First-principles data

According to optB86b-vdW, LiNbF6 [R-3] has a mass density of 3.63 g/cc and a formation energy with respect to competing phases of 32 meV per atom.
Measurements on TiO2 (phase not stated) find a cohesive energy of 435 kcal/mol. Measurements on TiO2 (tetragonal) find a density of 4.25 g/cm³ (theoretical (fully dense)). At the DFT-r2SCAN level, TiO2 [C2/m] shows a mass density of 3.77 g/cc, a formation energy with respect to competing phases of 21 meV per atom and an E$_{coh}$ of 6.76 eV per atom.
At the DFT-r2SCAN level, orthorhombic ThNH [Pnma, orthorhombic] shows a mass density of 9.51 g/cc and an E$_{coh}$ of 5.74 eV per atom.
According to DFT-r2SCAN, orthorhombic ZnMgSiO$_4$ [Pnma, orthorhombic] has a mass density of 4.14 g/cc, a formation energy with respect to competing phases of 34 meV per atom and an E$_{coh}$ of 5.38 eV per atom.
According to r²SCAN+U+rVV10, triclinic sodium cobalt oxide (Na$_2$Co$_5$O$_{10}$) [P1, triclinic] has a mass density of 4.43 g/cc and a formation energy with respect to competing phases of 35 meV per atom.
According to DFT-r2SCAN, hexagonal Nb$_8$Ta$_{13}$CsSi$_{14}$N$_{42}$ [P-6, hexagonal] has a mass density of 7.09 g/cc, a formation energy with respect to competing phases of 52 meV per atom, an E$_{coh}$ of 6.67 eV per atom and a total DOS at the Fermi energy of 0.30 per eV per atom.
According to DFT-r2SCAN, tetragonal hafnium gallium germanide (Hf$_9$GaGe$_4$) [I4/mcm, tetragonal] has a mass density of 12.15 g/cc, a formation energy with respect to competing phases of 48 meV per atom, an E$_{coh}$ of 6.05 eV per atom and a total DOS at the Fermi energy of 0.73 per eV per atom.
At the r²SCAN+rVV10 level, Cd2TeS [P3m1] shows a mass density of 5.39 g/cc and an E$_{coh}$ of 2.64 eV per atom.